{"formula": "Al2SiO5/GaN(0001) interface with a nearby nitrogen vacancy", "case": "in GaN, 3.5 Å from interface 2 (GaN (000-1), N face, against Al2SiO5), 4 Ga neighbours", "xc": "HSE06", "remark": "one site in one model; a metastable level; not converged with the cell's size; an unsure charge correction; this method missed its lab check", "trap energy E_T − E_V for the +2/+1 transition, with respect to the a-Al2SiO5 valence band [eV]": 2.07, "energy from the +2/+1 transition level up to the amorphous Al2SiO5 CBM [eV]": 3.64}